{"formula": "Fe2Co2Ge", "case": "(0001)-oriented film, ~12 Å thick, indexed on the ordered crystal's axes", "xc": "DFT-r2SCAN", "net spin moment [μB per atom]": 1.7}
{"formula": "tetragonal Ra2MgF6", "sg": "I4/mmm, no. 139", "case": "(1 0 0) face, 6.1 Å thick", "xc": "DFT-HSE06", "ionization energy [eV]": 8.9}
{"formula": "monoclinic Cs2TiF4Cl2", "sg": "C2/m, no. 12", "case": "(0 1 0) face, 10.3 Å thick", "xc": "DFT (LDA)", "remark": "doubtful: it includes the strain energy of another functional's geometry", "surface formation energy [J/m²]": 0.2}
{"formula": "orthorhombic Zr4Nb4BiSb3", "sg": "Amm2, no. 38", "xc": "DFT-r2SCAN", "formation enthalpy [eV per atom]": -0.5}
{"formula": "La3In2Ge", "case": "(10-10)-oriented film, slab thickness of about 9 Å, indexed in the ordered cell, In atoms nearest the surface replaced with Mg", "xc": "AM05", "electron work function [eV]": 2.5}
{"formula": "monoclinic Co2SnGe", "sg": "P21/c, no. 14", "case": "(0 0 1) face, 13.4 Å thick", "xc": "DFT-r2SCAN", "N(E) within ~0.2 eV of EF [states/eV per atom]": 0.733}
{"formula": "triclinic Cs2Ba3Cu2Sb2S10", "sg": "P-1, no. 2", "case": "substitutional P impurity at the S site (P_S) (site 1 of 5), on 1 of 20 sublattice sites", "xc": "DD-r2SCANH", "theoretical energy separation between the highest filled and lowest empty states [eV]": 1.678, "net μ_spin per cell [Bohr magnetons]": 1, "max. atomic spin moment ms [Bohr magnetons]": 0.221}
{"formula": "monoclinic RbAgInCl6", "sg": "C2, no. 5", "case": "(1 0 0) face, 13.8 Å thick", "xc": "r2SCAN+D3(BJ)-ATM", "surface formation energy [J/m²]": 0.2}
{"formula": "monoclinic Y2Fe2CSi2", "sg": "C2/m, no. 12", "case": "neutral Fe vacancy (V_Fe), relative to the pure elements, supercell of 28 atoms", "xc": "PET-OMat-S (machine-learned potential)", "energy of formation [eV]": 2.9}
{"formula": "orthorhombic ZnSiO3", "sg": "Pnc2, no. 30", "case": "(0 1 0) face, 7.2 Å thick", "xc": "DFT-PBEsol", "electron affinity χ [eV]": 4.0}
{"formula": "monoclinic ScCuSSe", "sg": "C2/m, no. 12", "case": "(0 0 1) face, 11.7 Å thick", "xc": "PET-OMat-S+D3(BJ) (machine-learned potential)", "surface formation energy [J/m²]": 0.5}
{"formula": "trigonal In6N5As", "sg": "P31m, no. 157", "xc": "MS-B86bl", "theoretical energy separation between the highest filled and lowest empty states [eV]": 0.000}
{"formula": "cubic TaNb3Rh12", "sg": "Im-3m, no. 229", "xc": "DFT-r2SCAN", "crystallographic density Dx [g/cc]": 12.14, "mean nearest-neighbour distance [Å]": 2.736, "a [Å]": 7.738, "mean nearest-neighbour (NN) distance of tantalum for a coordination number of 12 [Å]": 2.736, "mean nearest-neighbour (NN) distance of niobium for a coordination number of 12 [Å]": 2.736}
{"formula": "chalcopyrite CuInS2", "sg": "I-42d", "case": "Ta substituting for Cu, 1 in 8", "xc": "DFT (LDA)", "remark": "doubtful: it includes the strain energy of another functional's geometry", "substitution energy [eV]": 2.5}
{"formula": "LaPt", "case": "(110)-oriented film, t ≈ 13 Å, outermost La atoms replaced with Gd", "xc": "PBEsol+U", "N(E) within ~0.2 eV of EF [states/eV per atom]": 0.527, "degree of spin polarisation around EF [%]": 1.40, "max. atomic spin moment ms [Bohr magnetons]": 6.946}
{"formula": "CsAcSSe", "sg": "R3m", "case": "(11-20) surface, 8.9 Å film", "xc": "DFT-r2SCAN", "surface formation energy [J/m²]": 0.5}